We ran DFT (r2SCAN) on monoclinic AlGa2In3N3As3 (Cm) and found that its mean distance from Ga to its nearest neighbour is 1.951 Å and its mean distance from In to its nearest neighbour is 2.282 Å.
When neutral interstitial germanium in monoclinic AgSr2Ge2 (C2/m) (30-atom cell, from the pure elements) is calculated with hybrid DFT (HSE06) (remark: doubtful: it includes the strain energy of another functional's geometry), the formation energy is 1.66 eV.
We ran hybrid DFT (HSE06) on tin substituting for copper in infinite-layer CuCaO2 (8.33% Sn) and found that its density of states within about 0.4 eV of the Fermi level is 0.095 states/eV per atom.
When a rhombohedral RuCaO3(11-20) slab (R-3c) (11.0 Å film) is calculated with hybrid DFT (HSE06) (remark: doubtful), the ionization potential is 5.17 eV.
We ran DFT-PBEsol on Nb4AlC2As (P-6m2) and found that its elastic constant C33 is 306.4 GPa, its elastic constant C44 is 164.1 GPa, its Poisson's ratio (Hill average) is 0.241, its longitudinal speed of sound in a polycrystal is 7.043 km/s, its transverse speed of sound in a polycrystal is 4.116 km/s and its elastic Debye temperature is 561.0 K.
When a neutral nickel-site vacancy in tetragonal AlNiTi2 (P4/mmm) (32-atom cell, from the pure elements) is calculated with hybrid DFT (HSE06) (remark: doubtful: it includes the strain energy of another functional's geometry), the formation energy is 1.66 eV.
When Os substituting for Ru in Ba2MgRuO6 (Fm-3m) (1 in 4) is calculated with PBEsol+DMFT (remark: not the ground state), the largest lasting moment of a d shell in the paramagnet is 1.899 μB and the largest instantaneous moment of a d shell is 2.359 μB.
We ran EV93 on tetragonal GaRh2CaGe (I4mm) and found that its density of states within about 0.4 eV of the Fermi level is 0.408 states/eV per atom.
When Sr2Ni4Mg3Zn3 (Cmmm) is calculated with DFT-PBEsol, the transverse speed of sound in a polycrystal is 2.635 km/s and the elastic Debye temperature is 334.9 K.
When a film, in (10-10) orientation, of SnTi6Sb2 (about 12 Å thick (on the ordered crystal's own axes), with Zr for the outermost Ti) is calculated with DFT-PBEsol (remark: doubtful: the cells may be in different spin or electronic states, so their differences needn't come from the stated change), the net magnetic moment is 0.17 μB per atom.
We ran hybrid DFT (HSE06) on the (010) surface of Ni3AgSn2Bi (Cm) (4.2 Å film) and found that its work function is 4.48 eV.
When a 2D form of monoclinic CoC4N2H8O4 (C2/m) (2 layers) is calculated with r2SCAN+D3(BJ) (remark: doubtful: two programs disagree under rVV10), the cleavage energy is 0.45 J/m².
When MgHfNi2Bi2 (I-42d) is calculated with DFT-PBEsol, the lattice constant a is 6.168 Å, the lattice constant c is 12.36 Å, the density is 10.43 g/cm³, the mean distance to the nearest neighbour is 2.647 Å and the shortest distance between two atoms is 2.615 Å.
We ran rVV10 on a neutral Te interstitial in Nb2W2STe7 (P3m1) (36-atom cell) (remark: doubtful: the cell, or its vacuum, may be too small for this result) and found that its density of states within about 0.4 eV of the Fermi level is 0.481 states/eV per atom.
We ran DFT (r2SCAN) on a neutral yttrium-site vacancy in orthorhombic Au6TiY (Pmm2) (32-atom cell) and found that its density of states within about 0.4 eV of the Fermi level is 0.533 states/eV per atom.
When ruthenium substituting for rhodium (next to 12 Rh) in cubic Rh7Y (Fm-3m) (1 in 28) is calculated with optB88-vdW, the density of states within about 0.4 eV of the Fermi level is 1.037 states/eV per atom.
When GaBAl6N4As4 (P1) is calculated with DFT-PBEsol, the density of states within about 0.4 eV of the Fermi level is 0.052 states/eV per atom and the energy of mixing from GaAl3N2As2 and BAl3N2As2 in the Cm structure is -1.879 meV/atom.
We ran hybrid DFT (HSE06) on a film, in (11-20) orientation, of IrV2C (about 7 Å thick (on the ordered crystal's own axes), with Cu for the outermost Ir) and found that its density of states within about 0.2 eV of the Fermi level is 0.404 states/eV per atom.
When monoclinic BiRhSr (P2_1/m) is calculated with DFT-PBEsol, the lowest optical phonon at the zone centre (negative if imaginary) is 42.66 cm⁻¹.
We ran rev-vdW-DF2 on the (101) surface of SrCa2Au3 (P4/mmm) (13.8 Å film) (remark: doubtful: it includes the strain energy of another functional's geometry) and found that its surface energy is 0.92 J/m².
When tetragonal TiHf5C6 (P4/mmm) is calculated with DFT (LDA), the density of states within about 0.4 eV of the Fermi level is 0.152 states/eV per atom.
We ran BEEF-vdW on a cubic AlCuNiIr(1 1 0) slab (F-43m) (4.1 Å film) (remark: doubtful: it includes the strain energy of another functional's geometry) and found that its surface energy is 1.89 J/m².
We ran SevenNet-0 (machine-learned potential) on a neutral platinum-on-molybdenum antisite in tetragonal PtMo2Ti3 (P4/mmm) (24-atom cell, from the pure elements) and found that its formation energy is -1.50 eV.
We ran DD-RSH-CAM on trigonal InKBr3 (P-3) and found that its calculated widest gap near the Fermi level is 4.632 eV and its calculated gap between filled and empty levels is 4.632 eV.